Calculated properties

r2SCAN+rVV10//rev-vdW-DF2 run on the reaction CH3NHCH2* → CH3NHCH* + H* on Co/Si-terminated CoSi2(110) (remark: not checked against measurements) finished: ΔE_rxn (species adsorbed separately) = 0.23 eV
HISS run on zinc-blende GaP in F-43m, Pt on Ga's site, net spin 1 μB at charge 0 and 0 μB at charge -1 (remark: the spin is unsure; a lower electronic state was found; such values missed their lab check) finished: photoluminescence linewidth at 0 K for recombination of a conduction-band electron with the defect in charge state 0 = 0.13 eV, PL FWHM (0 K, hole capture, initial charge -1) = 0.15 eV
r2SCAN+rVV10 run on rutile-type TiO2 with 2 Zn and 4 Sb substituted on the Ti sublattice per 12-formula-unit cell, lowest arrangement found, stress-free, space group Cmmm (remark: not checked against measurements) finished: maximum displacement of oxygen atoms from their ideal sites = 0.10 Å
DFT (r2SCAN) run on gallium(III) nitride in P63mc, hexagonal, Ca substituting for Ga at an a-type threading edge dislocation (TED), Burgers vector 1/3⟨11-20⟩, line along [0001], glide plane (1-100), core structure: 8 ring, one defect per 10.4 Å of line finished: shortest interatomic distance from Ca in the bulk crystal (charge state -1) = 2.22 Å, Lowdin charge of Ca, bulk defect in charge state -1 = 1.83 e
r2SCAN molecular dynamics run on HfO2(-111) (monoclinic), bare then modified, O ⟶ 2 F at 0.8 nm⁻², recoil ejection of F from the surface, PKA: outermost F with 3 F–Hf bonds to the surface, direction: outward normal, cell: 1.31 nm², temperature: 0 K (remark: not checked against measurements; it probably comes clear as an ion, and the cost of making it neutral is counted) finished: estimated residual outward kinetic energy of F after escape, for a recoil energy of 7.889 eV = 0.12 eV
r2SCAN+rVV10 run on a free-standing (-111) film of 6 cation layers cut from monoclinic (P21/c) HfO2, with 2 H2O taken up on each face, doped with 1 La for Hf and 1 interstitial H per 44 Å² cell, dopants in the second cation layer (remark: not checked against measurements; sensitive to the arrangement of H; the k-mesh can miss a band edge) finished: dopant-side surface ionization potential = 6.31 eV, VBM depth below the far-side vacuum level = 6.56 eV, electron affinity of the surface near the dopants = 1.69 eV, depth of the conduction band minimum below the vacuum level of the far face = 1.94 eV, calculated energy band gap (counting any surface states) = 4.62 eV
r2SCAN-D4//ωB97X-D3(BJ) run on ligand redistribution MoO2I2(g) + SiCl4(g) → MoO2ClI(g) + SiCl3I(g) (remark: not checked against measurements) finished: 298 K reaction enthalpy = 20.4 kJ mol⁻¹
r2SCAN-D4//ωB97X-D3(BJ) run on gas-phase dissociative electron attachment e⁻ + SeMe(NHtBu) → Se(NHtBu)⁻ + CH3 (remark: not checked against measurements) finished: thermochemical reaction threshold ΔE(0 K) = 0.74 eV
r2SCAN+rVV10 run on H-terminated Si0.5Ge0.5(100)-(2×1) with one H per dimer atom, etch step (*Ge)(*Si)(*SiH)GeH + HCl(g) → (*Ge)(*Si)GeHCl + *SiH2 (HCl breaking the Ge-Si dimer bond), at the Ge initially bonded to H (1.54 Å), Si (2.40 Å), Si (2.46 Å) and Ge (2.44 Å), breaking its 2.46 Å bond, 1.22 nm² cell (remark: one random arrangement of the alloy) finished: dipole change Δμ per cell along the outward surface normal (TS minus starting surface) = -0.50 e Å, Hirshfeld charge of the reacting Ge in the TS = 0.16 e, Hirshfeld charge of the reacting Si in the TS = 0.15 e, Hirshfeld charge of the reacting Cl in the TS = -0.27 e, Hirshfeld charge of the reacting H in the TS = -0.04 e, outward supercell dipole with surface-bound products minus that of the starting surface = -0.21 e Å
DD-RSH-CAM run on indium gallium zinc oxide in R3m, rhombohedral, Gd incorporated on the In sublattice (Gd_In) (remark: this charge state isn't settled) finished: nearest-neighbour Gd–O distance, charge state +2 = 2.18 Å, displacement of Gd from the lattice site in charge state +2 = 0.37 Å
DFT (r2SCAN) run on Ga dangling bond (backed by three N) with added NH2 near the interface of Al2SiO5 on GaN(0001), 0.8 Å into the GaN from its (0001) gallium-face interface with Al2SiO5 (interface 1) (remark: one site in one model; a metastable level in HSE06; a lower structure may be missing; the passivant also bonds to other atoms; its depth differs with its charge; the same calculation in HSE06 missed its lab check) finished: energy of the +2/+1 transition level relative to the valence-band edge of GaN = 0.39 eV
PBE0-D3(BJ)/SMD//B3LYP-D4 run on hydrolytic splitting of the Ge–Ge bond of the Ge model cluster GeH(GeH3)(OH)-GeH3 in water with the help of NH3, plus 3 explicit H2O, etchant conc. 1 M, proceeding associatively (remark: this method missed its lab check; ωB97M-V's barriers for Ge and SiGe are far above those from measured etch rates) finished: overall free-energy barrier ΔG‡ (25 °C, largest climb from the reactants or any earlier minimum) = 107.0 kJ mol⁻¹, log10 of the reaction rate per bond in 1/s from the Eyring equation at 25 °C with 1 M etchant = -6.0